First-principles data

formula, case, theory, remark, result
"Ge-substituted InAs (F-43m, 3.7% Ge occupancy on the As site, 6.6×10²⁰ cm⁻³)", "periodically arranged neutral impurities, cell dimensions from r2SCAN+rVV10 for the undoped crystal, no spin-orbit interaction", HSE06 on r2SCAN geometries, not checked against measurements, Fermi energy measured down from the top of the valence band in the dopant-free host with as many holes and a uniform neutralizing background 0.218 eV
"Si:Al (Fd-3m, 3.12 at.% substitutional, N_Al = 1.5×10²¹ cm⁻³)", "without spin-orbit coupling, periodic arrangement of neutral dopant atoms, undoped bulk r2SCAN cell dimensions", LAK on r2SCAN geometries, not checked against measurements, Fermi energy measured down from the top of the valence band in the dopant-free host with as many holes and a uniform neutralizing background 0.390 eV
2H-MoSe₂ (P63/mmc) with a substitutional Ta_Mo density of 5.0×10²⁰ cm⁻³ (3.12% of the Mo sublattice), "periodically doped bulk layered solid, neutral dopants, cell held at the pristine r2SCAN+rVV10 size and shape, no spin-orbit interaction", TASK on r2SCAN+rVV10 geometries, not checked against measurements, "Fermi level depth below the valence band maximum (undoped host, rigid-band approximation, same hole concentration) 0.254 eV; rigid-band density of states at the Fermi level of the undoped host at the same hole concentration 3.1e+21 per eV per cm³"
"In-substituted SiGe (F-43m, 3.7% In occupancy on the Ge site, 8.7×10²⁰ cm⁻³)", "periodically doped ordered alloy, neutral impurities, r2SCAN cell parameters from before doping, excluding SOC", r2SCAN, not checked against measurements, "Fermi level depth below the valence band maximum (undoped host, rigid-band approximation, same hole concentration) 0.328 eV; rigid-band density of states at the Fermi level of the undoped host at the same hole concentration 4.3e+21 per eV per cm³"
"Al-substituted 3C-SiC (F-43m, 0.926% of the Si sublattice, dopant concentration 4.5×10²⁰ cm⁻³)", "without spin-orbit coupling, periodic arrangement of neutral dopant atoms, undoped bulk r2SCAN cell dimensions", TASK on r2SCAN geometries, not checked against measurements, "Fermi level depth below the valence band maximum (undoped host, rigid-band approximation, same hole concentration) 0.068 eV; rigid-band density of states at the Fermi level of the undoped host at the same hole concentration 9.1e+21 per eV per cm³"
GaN (P63mc) with Mg on 2.08% of the Ga sites (9.2×10²⁰ cm⁻³), "periodic array of neutral dopants, at the undoped r2SCAN lattice, no spin-orbit coupling", LAK on r2SCAN geometries, not checked against measurements, "Fermi level depth below the valence band maximum (undoped host, rigid-band approximation, same hole concentration) 0.133 eV; rigid-band density of states at the Fermi level of the undoped host at the same hole concentration 1.1e+22 per eV per cm³"
Si3Ge (P-4m2) with In on 12.5% of the Ge sites (1.5×10²¹ cm⁻³), "ordered alloy, periodic array of neutral dopants, at the undoped r2SCAN lattice, no spin-orbit coupling", r2SCAN, not checked against measurements, "Fermi level depth below the valence band maximum (undoped host, rigid-band approximation, same hole concentration) 0.430 eV; rigid-band density of states at the Fermi level of the undoped host at the same hole concentration 5.9e+21 per eV per cm³"
"Si:In (Fd-3m, 3.12 at.% substitutional, N_In = 1.5×10²¹ cm⁻³)", "without spin-orbit coupling, periodic arrangement of neutral dopant atoms, undoped bulk r2SCAN cell dimensions", LAK on r2SCAN geometries, not checked against measurements, "Fermi level depth below the valence band maximum (undoped host, rigid-band approximation, same hole concentration) 0.392 eV; rigid-band density of states at the Fermi level of the undoped host at the same hole concentration 6.4e+21 per eV per cm³"
3C-SiC crystal (F-43m) with 3.0×10²¹ boron atoms per cubic centimeter incorporated on 6.25% of its carbon sites, "without spin-orbit coupling, periodic arrangement of neutral dopant atoms, undoped bulk r2SCAN cell dimensions", HSE06 on r2SCAN geometries, not checked against measurements; the Fermi level is uncertain, E_VBM − E_F 0.212 eV; E_C − E_F 1.999 eV
2H-MoS₂ (P63/mmc) with a substitutional Nb_Mo density of 7.7×10²⁰ cm⁻³ (4.17% of the Mo sublattice), "periodically doped bulk layered solid, neutral dopants, cell held at the pristine r2SCAN+rVV10 size and shape, no spin-orbit interaction", HSE06 on r2SCAN+rVV10 geometries, not checked against measurements, "Fermi level depth below the valence band maximum (undoped host, rigid-band approximation, same hole concentration) 0.408 eV; rigid-band density of states at the Fermi level of the undoped host at the same hole concentration 3.2e+21 per eV per cm³"
2H-WSe₂ (P63/mmc) with a substitutional Ta_W density of 3.2×10²⁰ cm⁻³ (2% of the W sublattice), "periodically doped bulk layered solid, neutral dopants, cell held at the pristine r2SCAN+rVV10 size and shape, no spin-orbit interaction", TASK on r2SCAN+rVV10 geometries, not checked against measurements; the sampled k-points may miss some valleys, Fermi energy measured down from the top of the valence band in the dopant-free host with as many holes and a uniform neutralizing background 0.210 eV
"Tl-substituted SiGe (F-43m, 3.12% Tl occupancy on the Si site, 7.3×10²⁰ cm⁻³)", "periodically doped ordered alloy, neutral impurities, r2SCAN cell parameters from before doping, excluding SOC", HSE06 on r2SCAN geometries, not checked against measurements, E_VBM − E_F 0.262 eV; E_C − E_F 1.168 eV
"GaAs:Si (F-43m, [Si] = 1.4×10²¹ cm⁻³, 6.25% of the As sublattice)", "without spin-orbit coupling, periodic arrangement of neutral dopant atoms, undoped bulk r2SCAN cell dimensions", r2SCAN, not checked against measurements, "Fermi level depth below the valence band maximum (undoped host, rigid-band approximation, same hole concentration) 0.348 eV; rigid-band density of states at the Fermi level of the undoped host at the same hole concentration 6.4e+21 per eV per cm³"
2H-MoSe₂ (P63/mmc) with a substitutional As_Se density of 6.7×10²⁰ cm⁻³ (2.08% of the Se sublattice), "periodically doped bulk layered solid, neutral dopants, cell held at the pristine r2SCAN+rVV10 size and shape, no spin-orbit interaction", TASK on r2SCAN+rVV10 geometries, not checked against measurements, "Fermi level depth below the valence band maximum (undoped host, rigid-band approximation, same hole concentration) 0.305 eV; rigid-band density of states at the Fermi level of the undoped host at the same hole concentration 3.7e+21 per eV per cm³"
"C-substituted GaAs (F-43m, 3.7% C occupancy on the As site, 8.1×10²⁰ cm⁻³)", "without spin-orbit coupling, periodic arrangement of neutral dopant atoms, undoped bulk r2SCAN cell dimensions", r2SCAN, not checked against measurements, E_VBM − E_F 0.236 eV; E_C − E_F 0.931 eV
"SiGe:In (F-43m, [In] = 1.5×10²¹ cm⁻³, 6.25% of the Si sublattice)", "periodically doped ordered alloy, neutral impurities, r2SCAN cell parameters from before doping, excluding SOC", HSE06 on r2SCAN geometries, not checked against measurements, "Fermi level depth below the valence band maximum (undoped host, rigid-band approximation, same hole concentration) 0.446 eV; rigid-band density of states at the Fermi level of the undoped host at the same hole concentration 5.4e+21 per eV per cm³"
GaN:Cd (P6₃mc) with [Cd] = 9.2×10²⁰ cm⁻³ (2.08% of Ga sites), "without spin-orbit coupling, periodic arrangement of neutral dopant atoms, undoped bulk r2SCAN cell dimensions", r2SCAN, not checked against measurements, Fermi energy measured down from the top of the valence band in the dopant-free host with as many holes and a uniform neutralizing background 0.133 eV
2H-WSe₂ (P63/mmc) with a substitutional Nb_W density of 5.0×10²⁰ cm⁻³ (3.12% of the W sublattice), "periodically doped bulk layered solid, neutral dopants, cell held at the pristine r2SCAN+rVV10 size and shape, no spin-orbit interaction", TASK on r2SCAN+rVV10 geometries, not checked against measurements; the sampled k-points may miss some valleys, Fermi energy measured down from the top of the valence band in the dopant-free host with as many holes and a uniform neutralizing background 0.265 eV
"Si-substituted InP (F-43m, 1.56% Si occupancy on the P site, 3.1×10²⁰ cm⁻³)", "periodically arranged neutral impurities, cell dimensions from r2SCAN+rVV10 for the undoped crystal, no spin-orbit interaction", TASK on r2SCAN geometries, not checked against measurements, Fermi energy measured down from the top of the valence band in the dopant-free host with as many holes and a uniform neutralizing background 0.116 eV
3C-SiC (F-43m) with Ga on 3.12% of the Si sites (1.5×10²¹ cm⁻³), "periodic array of neutral dopants, at the undoped r2SCAN lattice, no spin-orbit coupling", TASK on r2SCAN geometries, not checked against measurements, E_VBM − E_F 0.142 eV; E_C − E_F 2.110 eV
3C-SiC crystal (F-43m) with 1.8×10²¹ aluminum atoms per cubic centimeter incorporated on 3.7% of its silicon sites, "without spin-orbit coupling, periodic arrangement of neutral dopant atoms, undoped bulk r2SCAN cell dimensions", LAK on r2SCAN geometries, not checked against measurements, Fermi energy measured down from the top of the valence band in the dopant-free host with as many holes and a uniform neutralizing background 0.184 eV
2H-WSe2 (P63/mmc) with As on 1.56% of the Se sites (5.0×10²⁰ cm⁻³), "bulk layered crystal, periodic array of neutral dopants, at the undoped r2SCAN+rVV10 lattice, no spin-orbit coupling", TASK on r2SCAN+rVV10 geometries, not checked against measurements; the sampled k-points may miss some valleys, E_VBM − E_F 0.232 eV; E_C − E_F 1.582 eV
InAs (F-43m) with Mg on 3.7% of the In sites (6.6×10²⁰ cm⁻³), "periodic array of neutral dopants, at the undoped r2SCAN+rVV10 lattice, no spin-orbit coupling", TASK on r2SCAN geometries, not checked against measurements, "Fermi level depth below the valence band maximum (undoped host, rigid-band approximation, same hole concentration) 0.210 eV; rigid-band density of states at the Fermi level of the undoped host at the same hole concentration 4.9e+21 per eV per cm³"
2H-WS₂ (P63/mmc) with a substitutional Ta_W density of 7.7×10²⁰ cm⁻³ (4.17% of the W sublattice), "periodically doped bulk layered solid, neutral dopants, cell held at the pristine r2SCAN+rVV10 size and shape, no spin-orbit interaction", LAK on r2SCAN+rVV10 geometries, not checked against measurements, "Fermi level depth below the valence band maximum (undoped host, rigid-band approximation, same hole concentration) 0.437 eV; rigid-band density of states at the Fermi level of the undoped host at the same hole concentration 3e+21 per eV per cm³"